Simulation summary

HSE06 on r2SCAN+rVV10 geometries predicts that polar Pca2₁ Hf₀.₅Zr₀.₅O₂ with cation-site Al and anion-site F fractions of 6.25% and 3.12% respectively (cell relaxed to zero stress, single Hf₁₅Zr₁₅Al₂O₆₂F₂ SQS, lowest-energy polarization inversion path found with no imposed uniformity, 32 f.u.) (remark: not checked against measurements) has a polarization reversal barrier of 43.8 meV per formula unit. RPBE//rev-vdW-DF2 gives CH₂CH₂OH(ad) on a Mo(110) slab preloaded with 2.3 acac ligands per nm² (1.75 nm² cell, acac: acetylacetonate) (remark: the same calculation in rev-vdW-DF2 missed its lab check on clean surfaces; the layer has a lower arrangement that the search missed; the clean surface was searched harder than the layer; the clean surface's cell may differ in width) a ΔE_ads relative to the clean surface (positive = weaker adsorption) of 0.69 eV. DD-PBE0 on HSE06 geometries gives Al on Si's site next to Te on Si's site in diamond cubic Si (space group Fd-3m) (charge 0, spin 1/2, about C3v symmetry, nucleus: Si with 4 Si at 2.36 Å, 4.26 Å from the atom with the most spin, mean of 3 alike) (remark: the cell is far too small for this state; rough, as it's sensitive to the k-mesh; the isotropic part lacks core polarization) a ²⁹Si isotropic hyperfine coupling constant of -13.1 MHz and an anisotropic ²⁹Si hyperfine constant b (A∥ = a + 2b) of 0.08 MHz. HSE06 (relaxed in HSE06) predicts that fluorine incorporated in place of oxygen in an amorphous oxide of In, Ga and Zn in the atomic ratio 2:1:2 (O site with Ga–O = 1.82 Å and In–O = 2.17, 2.27, 2.31 Å before defect formation) (remark: a learned potential made the glass; not checked against measurements; one site in one model) has a Fermi level, counted upwards from the conduction band minimum, at which the ion takes two electrons and parts into a neutral O vacancy and a distant ion (charge +1) of 0.86 eV. HISS predicts that the In–vacancy pair (Vac_Ge–In_Ge) in Ge (germanium) (total magnetic moment 1 μB for q = -2 and 0 μB for q = -3) (remark: it has rearranged away from the named sites; such values missed their lab check) has a classical (Franck-Condon) emission energy for radiative electron capture at charge -2 of 0.32 eV, a vertical absorption energy for exciting an electron from the defect at charge -3 to the conduction band of 0.38 eV, a vertical luminescence energy for valence-band hole capture, initial defect charge -3 of 0.68 eV and a vertical absorption energy for exciting a valence band electron to the defect at charge -2 of 0.74 eV. hybrid DFT (HSE06) gives a W interstitial defect (Wᵢ) in monoclinic hafnium(IV) oxide (space group P2₁/c) (total magnetic moment 1 μB for q = +5 and 0 μB for q = +4) (remark: the spin is unsure; an unsure charge correction; such energies were too low in their lab check) a classical (Franck-Condon) emission energy for radiative electron capture at charge +5 of 3.02 eV and a vertical absorption energy for exciting an electron from the defect at charge +4 to the conduction band of 4.70 eV. r2SCAN+rVV10 gives the band of the O-H stretch of OH bonded to Ga (mixed with the O-H stretch of OH bonded to In and Zr; one mode per cell) at the reacting site after the step O-ZrCl3* + H2O → O-ZrCl2(OH)* + HCl (earlier: ZrCl4 binds at O-H and loses Cl as HCl) on amorphous InGaZnO₄ with 6.9 OH/nm² (1.2 nm² per periodic cell) (remark: one small patch, and a learned potential made the glass; other bonds also changed, which the equation doesn't show; the product may have lower forms) a ⟨d⟩ of the stretching bonds of 0.962 Å and a Cartesian spring constant between the bonded atoms along the internuclear axis of 50.1 eV/Å². DFT-LDA gives K_Sr–V_O co-doped perovskite SrHfO₃ (2 K_Sr and 1 V_O in 8 formula units) (lowest in energy of the configurations tested, no applied stress, space group Pm, referred to pseudocubic axes a ≤ b ≤ c) (remark: not checked against measurements; includes local shifts around the defects) a mean Hf polar displacement ⟨ua⟩ of 0.012 Å, a mean Hf polar displacement along the b axis of 0.000 Å, an average Hf polar off-centering along c of 0.008 Å and an ionic polarization calculated from formal charges of 2.8 μC cm⁻².